Simulation summary

CaAg6Pb2 [P4/mmm] by MACE-MPA-0 (machine-learned potential) → softest optical mode frequency at q = 0 (negative if unstable) 42.12 cm^-1
C10H22MgN4O16P4 [P-1], at 8 GPa by r2SCANh → calculated lowest direct band-gap energy E_dir 5.292 eV
monoclinic AuAgIr8 [P2/m] by r2SCAN+SOC → average volume per atom 14.8 Å3/atom
tetragonal NiPd2Ta [I4/mmm] by PBEsol → ΘD (elastic) 384.0 K
triclinic C6H12P2O8 [P-1] by r2SCAN+D3(BJ) → E_f -0.65 eV per atom
hexagonal SnAlTi4 [P-6m2] by LDA → average volume per atom 16.4 Å3/atom
Pb3ZnSSe3 [Cm], on the lattice of Pb3CdSSe3 by HSE06 → calculated lowest direct band-gap energy E_dir 1.231 eV, G_Hill 15.36 GPa, Hill Young's modulus EH 35.35 GPa, νH 0.151, vL (polycrystal) 2.257 km/s, transverse elastic wave velocity in the polycrystal 1.447 km/s
tetragonal Sc2LaMg3 [P4/mmm] by HSE12+SOC → electronic density of states near the Fermi level (within about 0.2 eV) 0.641 states/eV per atom
chalcopyrite LiInSe2 [I-42d] by MACE-MPA-0 (machine-learned potential) → average volume per atom 26.9 Å3/atom
tetragonal ZrVCN [P4mm] by r2SCAN (remark: doubtful: two programs disagree under PBEsol) → R at 589 nm 42.16 %, k at 589 nm 2.237
Cr3Rh13 [Amm2], at 16 GPa by mBEEF → electronic density of states near the Fermi level (within about 0.4 eV) 0.953 states/eV per atom, spin polarization near the Fermi level 11.28 %
trigonal Sb3Ga3N5As [P3m1], +1% biaxial strain in the (0001) plane by r2SCAN+D3(BJ) → average volume per atom 17.7 Å3/atom
VCoNiSi3 [R3m], +0.75% uniaxial strain along [1-100] by PBEsol → energy at which optical absorption first reaches 10 per micrometre 1.109 eV, R at 589 nm 52.28 %, RI at 589 nm 4.668, k at 589 nm 2.647, RI at 193 nm 1.676, k at 193 nm 2.692
tetragonal ZnBaO2 [P4/nmm] by LDA → calculated lowest direct band-gap energy E_dir 2.614 eV
orthorhombic SnNbSi6C4Ge4 [Amm2] by LDA → electronic density of states near the Fermi level (within about 0.4 eV) 0.363 states/eV per atom
trigonal SeS2 [P-3m1] by rev-vdW-DF2 → average volume per atom 21.0 Å3/atom
rhombohedral ordered Sn2.5Si0.5N4 [R-3m], on the lattice of Sn5GeN8 by HSE06 → calculated VBM–CBM gap 1.38 eV
hexagonal IrNbSi [P-62m], on the lattice of MoIrSi by r2SCAN → electronic density of states near the Fermi level (within about 0.2 eV) 0.862 states/eV per atom
MgLa3O [Pm-3m] by AM05 → electronic density of states near the Fermi level (within about 0.2 eV) 0.780 states/eV per atom
orthorhombic Sc4As3S [Cmmm] by HSE06 → calculated VBM–CBM gap 0.00 eV
VNi2Si2 [I4/mmm] by r2SCAN+SOC → calculated VBM–CBM gap 0.00 eV
trigonal K2CsF3 [P-3m1] by CAM-B3LYP → calculated VBM–CBM gap 10.86 eV
tetragonal ZnMg2Se2Te [I-4m2], +2.25% shear strain between [100] and [001] by RS-DDH (remark: doubtful: differences from other cells or methods may come from unequal k-meshes, smearings or other settings) → calculated lowest direct band-gap energy E_dir 2.810 eV
monoclinic ordered Ga0.2Al0.8P0.4Sb0.5As0.1 [C2], +2% biaxial strain in the (001) plane, other dimensions held by HSE06 → average nearest-neighbour interatomic distance 2.513 angstrom, shortest Ga nearest-neighbour distance 2.473 angstrom, first-shell Ga bond distance (max.) 2.642 angstrom